Computed values

Q: What does LAK on r2SCAN geometries give for a Ga atom (bonded to 4 O; to 5 O without the defect; 3.88 Å from the defect) at an O vacancy (charge 0; the missing O was bonded to 1 In and 2 Ga; nearest metals Ga at 1.3 Å, Ga at 1.4 Å, In at 2.6 Å, Ga at 3.3 Å and In at 3.7 Å) in amorphous oxide of In and Ga in the atomic ratio 1:5 (remark: such values missed their lab check; a learned potential made the glass; the sign means little, as η is near 1)?
A: The ⁷¹Ga quadrupolar coupling constant C_Q is -14.9 MHz.